Simulation summary

| compound | symmetry | system | method | remark | ω_max(Γ) [cm⁻¹] |
|---|---|---|---|---|---|
| hexagonal Ta3NbN4 (tantalum niobium nitride) | #187 | - | DFT (PBEsol) | without LO-TO splitting | 625 |
| orthorhombic LiGaSeS | #24 | (001) in-plane biaxial strain of +1.5% | optB88-vdW | without LO-TO splitting | 364 |
| monoclinic Ag3TiF7 (silver titanium fluoride) | #8 | - | DFT (PBEsol) | without LO-TO splitting | 543 |
| rhombohedral PbGeSi8 | #160 | - | DFT (PBEsol) | without LO-TO splitting | 478 |
| monoclinic Cd2Sn2P3Sb | #5 | (010) in-plane biaxial strain of +1.5% | DFT (PBEsol) | without LO-TO splitting | 316 |
| BaS3 | Aea2 | - | DFT (PBEsol) | without LO-TO splitting | 470 |
| tetragonal Y6Pb3O2 (yttrium lead oxide) | #139 | - | HSE06 hybrid DFT | without LO-TO splitting | 344 |
| hexagonal AgCuAl2O4 (silver copper aluminum oxide) | #187 | -3.6% biaxial (0001) strain at constant perpendicular cell length | DFT (PBEsol) | without LO-TO splitting | 868 |
| RePd8 | I4/mmm | - | GFN1-xTB (tight binding) | without LO-TO splitting | 172 |
| tetragonal BeCu2Br4 (beryllium copper bromide) | #121 | - | DFT (PBEsol) | without LO-TO splitting | 478 |
| monoclinic RbLiCd3O4 (rubidium lithium cadmium oxide) | #8 | - | MACE-MPA-0 (machine-learned potential) | without LO-TO splitting | 473 |
| cubic Zr3TaN (zirconium tantalum nitride) | #221 | - | r2SCAN meta-GGA | without LO-TO splitting | 510 |
| cubic CaAlF6 (calcium aluminum fluoride) | #225 | uniaxially strained by +0.75% along [111] | HSE06 hybrid DFT | without LO-TO splitting | 586 |
| tetragonal intermetallic RuRh2Pt | #119 | uniaxial ε_[001] = +1.5%, ε_⊥ = 0 | DFT (PBEsol) | without LO-TO splitting | 210 |
| monoclinic TeSe2 | #5 | uniaxially strained by -3% along [010] | optB88-vdW | doubtful: it relaxed to a cell whose proportions differ from the given one's by over 8%; without LO-TO splitting | 173 |
| rhombohedral Ge5S2Se3 | #166 | - | r2SCAN meta-GGA | without LO-TO splitting | 244 |
| tetragonal LiBa4CuC2O10 | #121 | uniaxially strained by -0.75% along [100] | HSE06 hybrid DFT | without LO-TO splitting | 1503 |
| orthorhombic BiMoN3 (bismuth molybdenum nitride) | #63 | (001) in-plane biaxial strain of -2% | PET-OMat-S (machine-learned potential) | without LO-TO splitting | 843 |
| CsCl-type PdAl | - | (001) in-plane biaxial strain of -1.2% | DFT (PBEsol) | doubtful: the k-mesh, or the interpolation on it, may be too coarse; without LO-TO splitting | 244 |
| trigonal intermetallic MgLaCu2Zn2 | #164 | - | HSE06 hybrid DFT | without LO-TO splitting | 227 |
| cubic barium aluminum niobate (Ba2AlNbO6) | #225 | - | MACE-MPA-0 (machine-learned potential) | without LO-TO splitting | 731 |
| trigonal Mg2Hf4CN | #164 | - | MACE-MPA-0 (machine-learned potential) | without LO-TO splitting | 450 |
| rhombohedral Al2ZnGeO6 | #146 | - | HISS+SOC | without LO-TO splitting | 768 |
| trigonal Ru3As2 (ruthenium arsenide) | #164 | - | DFT (PBEsol) | without LO-TO splitting | 297 |
| Mg2ScCu3 | P4/mmm | on the lattice of Mg2ScPd3 | r2SCAN meta-GGA | without LO-TO splitting | 268 |
| orthorhombic intermetallic La2AuAg3 | #25 | - | r2SCAN meta-GGA | without LO-TO splitting | 159 |
| HfZr3S3Se5 | P3m1 | - | rVV10 | without LO-TO splitting | 306 |
| B20 RuGe | - | (111) in-plane biaxial strain of +1.5% | r2SCAN meta-GGA | without LO-TO splitting | 298 |
| BaLuO6I | P312 | +3% biaxial strain in the (0001) plane | MACE-MPA-0 (machine-learned potential) | without LO-TO splitting | 648 |
| cubic Ba3MgO (barium magnesium oxide) | #221 | - | r2SCAN meta-GGA | without LO-TO splitting | 138 |
| tetragonal intermetallic MgNbGa2 | #123 | - | DFT (PBEsol) | without LO-TO splitting | 317 |
| manganese aluminum boride MAB phase | #65 | - | DFT (PBEsol) | without LO-TO splitting | 924 |